formula  symmetry  functional  volumetric mass density [g/cm³]  E_compound − E_competing phases [meV per atom]  cohesive energy E_c [eV per atom]
LiAlGeO4  Imma  r2SCAN  4.51  30  5.40